Calculated properties

With RPBE//rev-vdW-DF2, we obtain for TiCp2 adsorbed on N/Ti-terminated TiN(100) (remark: the same calculation in rev-vdW-DF2 missed its lab check) an E_form (ref. Ti(s), CH4(g), H2(g)) of 12.76 eV.
Calculations on BMe3 adsorbed on β-Si3N4(0001) with 6.0 NH2 and 6.0 NH per nm² (undissociated, 0.67 molecules/nm²) with ωB97M-V//r2SCAN+rVV10 (remark: not checked against measurements) yield a ΔE_ads (negative means binding) of -0.89 eV.
Calculations on the product complex of the gas-phase ligand exchange Rh(hfac)(CO)2 + Al(CH3)3 → Rh(CH3)(CO)2 + Al(hfac)(CH3)2 (singlet; hfac: hexafluoroacetylacetonate) with ωB97X-D3(BJ) yield a r(Al–O) for the bond made in the reaction of 1.90 Å and an Al–O Mayer BO (bond made in the reaction) of 1.25.
Calculations on the recoil ejection of F from the surface of initially bare Si(100), with buckled dimers (p(2×2)), then modified (added F: 10.2 per nm²) (kick along the outward normal to the F atom, which has 1 F-Si bond to the surface and is outermost, 1.18 nm² cell at 0 K, one trajectory after a recoil of 6.874 eV) with r2SCAN molecular dynamics yield an elevation of F relative to its starting height at an elapsed time of 6.77 fs of 0.53 Å, an elevation of F relative to its starting height at an elapsed time of 15.04 fs of 1.06 Å, an elevation of F relative to its starting height at an elapsed time of 25.81 fs of 1.59 Å, an elevation of F relative to its starting height at an elapsed time of 37.34 fs of 2.02 Å and an elevation of F relative to its starting height at an elapsed time of 54.46 fs of 2.54 Å.
With LAK on r2SCAN geometries, we obtain for an In atom (bonded to 6 O; 3.34 Å from the defect) at an O vacancy (charge 0; the missing O was bonded to 2 Ga and 1 Zn; nearest metals Zn at 1.5 Å, Ga at 1.5 Å, Ga at 2.6 Å, In at 3.3 Å and In at 3.8 Å) in low-density non-crystalline InGaZnO4 (mass density 5.24 g/cm³) (remark: such values missed their lab check, which had only other elements; a learned potential made the glass; includes a lasting rearrangement of the glass) a ¹¹⁵In nuclear quadrupole coupling constant (C_Q) of -316 MHz.
With r2SCAN+rVV10//rev-vdW-DF2, we obtain for the elementary step HCOO* + * → HCO* + O* on Cu(111) (remark: not checked against measurements) a reaction energy relative to isolated adsorbed species, without coadsorbate interactions of 1.69 eV.
With PBEsol ΔSCF on HSE06 geometries, we obtain for an O atom (bonded to 1 Hf at 1.92 Å and 2 La at 2.28 to 2.33 Å; 0.9 Å into the amorphous HfO2 from the interface) in a stack of non-crystalline La2O3 layer over a non-crystalline HfO2 underlayer (remark: atoms' shifts narrowly missed their lab check; one small model of the interface; includes this model's interface dipole) an O 1s CLS vs. mean BE inside a-La2O3 of 0.63 eV, an initial-state contribution to the O 1s core-level shift relative to the mean line inside the amorphous La2O3 of 0.33 eV and a final-state contribution to the O 1s core-level shift relative to the mean line inside the amorphous La2O3 of 0.30 eV.
Calculations on gaseous CrMe2 (name: dimethylchromium) with binary-encounter-Bethe (BEB) theory on Hartree-Fock orbitals with an ωB97M-V threshold (remark: not checked against measurements; its ionization threshold is unsure; Hartree-Fock's electronic state may differ from DFT's) yield an electron-impact TICS at 50 eV of 9.77 Å², an electron-impact TICS at 70 eV of 10.2 Å², an electron-impact TICS at 100 eV of 9.99 Å², an electron-impact TICS at 200 eV of 8.07 Å², an electron-impact TICS at 500 eV of 4.85 Å² and an electron-impact TICS at 1000 eV of 2.97 Å².
Calculations on an O atom (neighbours Ga at 2.00 Å (which has 5 O), In at 2.09 Å (5 O), In at 2.14 Å (6 O), In at 2.18 Å (5 O)) in indium gallium oxide (amorphous, 3 In per 1 Ga) (sample 1, generated by quenching, no defect introduced, smeared by 1 eV, energy axis anchored to the peak position measured for ZnO) with r2SCAN with half a core hole (remark: not checked against measurements; a learned potential made the glass) yield a σ_peak (O K-edge absorption, 1st of 3 peaks) of 0.98 Mb, an O K-edge XAS intensity at the top of peak 2 of 3 (as a cross section) of 0.75 Mb and an O K-edge absorption cross section at the 3rd of 3 peaks of 0.97 Mb.
With r2SCAN+rVV10 on rev-vdW-DF2 geometries, we obtain for an ordered monolayer of the phosphonic acid C10H6F17O3P (R-PO(OH)2 → RPO3H* + ½ H2, R = 1H,1H,2H,2H-perfluorodecyl) on Ta(110) (clean surface) (2-molecule cell, 3.72 molecules/nm²) (remark: not checked against measurements) a grafting energy per molecule from the vapour onto the ungrafted surface (favourable when negative) of -3.92 eV and a work function of the unfunctionalized surface of 5.01 eV.
With a collision-limit estimate on ωB97M-V//PBE0-D3(BJ), we obtain for the gas-phase reaction MnH(CO)5 → MnH(CO)4 + CO (remark: not checked against measurements) an upper limit of log10 k∞ (k∞ in s⁻¹) at 200 °C of 0.3, an upper limit of log10 k∞ (k∞ in s⁻¹) at 300 °C of 3.5 and an upper limit of log10 k∞ (k∞ in s⁻¹) at 400 °C of 5.8.
Calculations on a substrate-free ultrathin film of anatase-type TiO2 (parent space group I41/amd, (101) orientation, 4 cation layers) (+2% in-plane biaxial strain, unpassivated) with one-shot HSE06 on r2SCAN+rVV10 orbitals and geometries (remark: not checked against measurements; one-shot gaps come out too wide in this compound; the k-mesh can miss a band edge) yield an electron affinity from the bulk CBM, averaged over both surfaces of 4.42 eV.
Calculations on a H interstitial (H(i)) in B3 aluminum antimonide (-1 charge state, 1 × 10²⁰ defects per cm³, excluding phonon scattering by free carriers) with PBEsol (partly with r2SCAN force constants) + T-matrix and Boltzmann transport (remark: the same calculation in r2SCAN missed its lab check on dopants that give free carriers; the defect's scattering is probably a little low) yield a mean defect-induced phonon scattering rate at 0.5 THz of 0.049 ns⁻¹, a mean defect-induced phonon scattering rate at 1 THz of 1.2 ns⁻¹, a mean defect-induced phonon scattering rate at 1.5 THz of 46 ns⁻¹, a mean defect-induced phonon scattering rate at 2 THz of 58 ns⁻¹ and a mean defect-induced phonon scattering rate at 3 THz of 50 ns⁻¹.
With ωB97M-V//ωB97X-D3(BJ), we obtain for the gas-phase ion-pair formation e⁻ + SnF4(SMe2) → SnF3(SMe2)⁺ + F⁻ + e⁻ (remark: not checked against measurements) a thermochemical threshold at 0 K of 8.75 eV.
With HSE06, we obtain for F on O's site in amorphous In-Ga-Zn oxide (In:Ga:Zn = 2:3:1) (mean over 3 sites with 2 In + 1 Ga around the defect's anion, Fermi level at the conduction band minimum, against ½F2 and ½O2) (remark: a learned potential made the glass; not checked against measurements) a formation energy of the defect in the +1 charge state of -0.72 eV.
Calculations on the initial uptake of tetrakis(ethylmethylamido)hafnium with no inhibitor on bare Cu(111) versus dried amorphous SiO2, with strained, exposed Si and 1.4 free OH per nm² (at 10 Pa precursor) with transition-state theory on r2SCAN+rVV10 (no better than guessing on published processes) (remark: this method missed its lab check on sticking probabilities; first steps on ideal surfaces, not a film's selectivity; one patch of a glass that a learned potential made; the slab has a lower form; this approach missed its lab check on selectivity; uptake on Cu(111) may be too high; uptake on dried SiO2 may be too high) yield a log10 of the uptake rate on Cu(111) over that on dried SiO2 (150 °C) of 0.0, a log10 of the uptake rate on Cu(111) over that on dried SiO2 (250 °C) of 0.0 and a log10 of the uptake rate on Cu(111) over that on dried SiO2 (350 °C) of 0.0.
Calculations on O-site C (CO) in monoclinic zirconia (charge +2, spin 1, on the O site with 3 Zr at a mean 2.09 Å, about C1 symmetry, nucleus: Zr with 6 O at 2.09 to 2.26 Å and 1 C at 2.37 Å, 2.37 Å from the atom with the most spin) with r2SCAN on HSE06 geometries (remark: this charge is never the stable one; the ground state is unsure) yield a ⁹¹Zr quadrupole coupling constant CQ of -35.6 MHz and a net unpaired spin inside the atomic Voronoi polyhedron of 0.080 electrons.
Calculations on a F–F defect pair (FN–FN) in α-gallium nitride (charge +2, atom: Ga with 2 N at 1.92 to 1.93 Å, 1 F at 2.03 Å and 1 Ga at 2.45 Å, 1.6 Å from the defect) with r2SCAN ΔSCF (remark: such values missed their lab check, which had only other elements) yield an EB(Ga 2p) − EB(Ga 2p, perfect crystal) of 1.02 eV, an initial-state Ga 2p binding-energy shift with respect to the pristine crystal of 1.26 eV and a core-hole screening component of the gallium 2p XPS chemical shift vs. the defect-free crystal of -0.24 eV.
With r2SCAN + SOC, we obtain for LuRu in #221 (r2SCAN-relaxed structure) a ρ₀λ product (constant mean free path approximation) of 7.02 ×10⁻¹⁶ Ω m².
With optB88-vdW//rev-vdW-DF2, we obtain for the reaction SiH2I2* → SiHI2* + H* on Si-terminated NiSi2(111) (remark: the same calculation in rev-vdW-DF2 missed its lab check) an activation energy from the adsorbed reactant of 0.71 eV and an ETS relative to the gas-phase reactant of 0.06 eV.
With rev-vdW-DF2, we obtain for CH3CCCCH3 on Mo(110) a shortest adsorbate-to-substrate C–Mo bond distance of 2.12 Å and a maximum C-C bond length within the adsorbate of 1.51 Å.
Calculations on SiMe3(NMe2) adsorbed on bare cubic TaN(100), distorted (undissociated, 0.65 molecules/nm²) with vdW-DF2 (remark: the thin slab distorts; the surface is metastable, as it has a lower form; at best metastable, as a reacted form is lower in r2SCAN+rVV10) yield a shortest N(adsorbate)-Ta(surface) bond length of 2.70 Å.
Calculations on NaNbO3 (structure type: defect pyrochlore) (relaxed to zero stress) with HSE06 on r2SCAN+rVV10 geometries (remark: not checked against measurements; the defect-pyrochlore cell is probably only metastable; the defect-pyrochlore cell's phonons weren't tested) yield an energy above the perovskite phase of 478.2 meV per formula unit.
Calculations on an O atom (in C3H7O; bonded to C, and to Si of the surface) of reacted acetone (turned into C3H7O (with H from the slab, on Si)) on (2×1)-reconstructed Si0.5Ge0.5(100) with each dimer atom capped by a single H (at a coverage of 0.82/nm²) with HSE06 ΔSCF on r2SCAN+rVV10 geometries (remark: one random arrangement of the alloy; other products may be lower) yield an O 1s core ionization energy (relative to the vacuum level of the surface with no adsorbate, calibrated using one experimental peak) of 536.03 eV.
Calculations on the gas-phase dissociative electron attachment e⁻ + AlMe2(AsH3) → AlMe2⁻ + AsH3 with PBE0-D3(BJ)//ωB97X-D3(BJ) (remark: not checked against measurements) yield a thermochemical threshold at 0 K of -0.40 eV.
Calculations on gaseous GeHEt2⁺ (singlet, cation of: diethylhydridogermanium) with ωB97X-D3(BJ) yield a zero-point energy correction of 3.767 eV.
Calculations on the aqueous reaction CH3C(O)OOH + SiH2(OH)(PH2) → CH3COOH + SiH2(OH)(OPH2) (undissociated molecules at 1 mol/L in pure water, no explicit solvent) with ωB97M-V/SMD//B3LYP-D4 (remark: checked against only a few measurements) yield a free energy of reaction ΔGr (T = 25 °C) of -402.3 kJ mol⁻¹ and an electronic reaction energy of -408.1 kJ mol⁻¹.
Calculations on the reaction 5/8 WSi2(s) + WCl5(g) → 13/8 W(s) + 5/4 SiCl4(g) with r2SCAN+rVV10//rev-vdW-DF2 (remark: this method missed its lab check, putting depositions too far uphill) yield a reaction energy without zero-point or thermal corrections of -2.55 eV, a Gibbs free energy of reaction at 200 °C and 1 bar partial pressure of each gas of -2.59 eV, a Gibbs free energy of reaction at 300 °C and 1 bar partial pressure of each gas of -2.60 eV and a Gibbs free energy of reaction at 400 °C and 1 bar partial pressure of each gas of -2.60 eV.
Calculations on HCHO on tetragonal WSi2(112) with Si termination with optB88-vdW//rev-vdW-DF2 (remark: the same calculation in rev-vdW-DF2 missed its lab check on binding energies) yield an adsorption Gibbs free energy ΔG_ads(T, p) at T = 200 °C and p = 10 Pa, harmonic approximation of -0.56 eV, an adsorption Gibbs free energy ΔG_ads(T, p) at T = 300 °C and p = 10 Pa, harmonic approximation of -0.30 eV and an adsorption Gibbs free energy ΔG_ads(T, p) at T = 400 °C and p = 10 Pa, harmonic approximation of -0.04 eV.
With transition-state theory on optB88-vdW//r2SCAN+rVV10, we obtain for tetrakis(dimethylamido)hafnium adsorbed on a full inhibitor layer of ethanol (bound by EtOH + OH* → C2H5O* + H2O; 4.7 per nm²) on amorphous Ta2O5 with 4.7×10¹⁴ OH/cm² (1.27 nm² surface unit cell, gas-phase pressure of 10 Pa) (remark: not checked against measurements; one patch of a glass that a learned potential made; the slab has a lower form; with estimated vibrations) a base-10 logarithm of the equilibrium fractional coverage of the intact adsorbate at 250 °C, without reactions of -8.2.
With ωB97X-D3(BJ), we obtain for gaseous TiCl(OMe) (name: chloro(methoxo)titanium) a r(Ti-Cl) of 2.272 Å, a r(Ti-O) of 1.801 Å and a chlorine–titanium–oxygen angle of 174 deg.
Calculations on the reaction C3H9OSi* + H* → C3H10OSi at a full inhibitor layer of hexamethyldisilazane (bound by SiMe3(NHSiMe3) + H* → SiC3H9* + SiC3H11N; 2.7 per nm²) on amorphous Al2O3 with 7.2×10¹⁴ OH/cm² (A = 1.11 nm² per cell) with transition-state theory on HSE06-D3(BJ)//r2SCAN+rVV10 (remark: r2SCAN+rVV10 missed its lab check on layers' densities and losses; one patch of a glass that a learned potential made; the slab has a lower form) yield a log10 of the net rate per site in s⁻¹ at 150 °C, ignoring competing reactions of 1.9, a log10 of the net rate per site in s⁻¹ at 250 °C, ignoring competing reactions of 5.1, a log10 of the net rate per site in s⁻¹ at 350 °C, ignoring competing reactions of 7.3 and a log10 of the net rate per site in s⁻¹ at 450 °C, ignoring competing reactions of 8.8.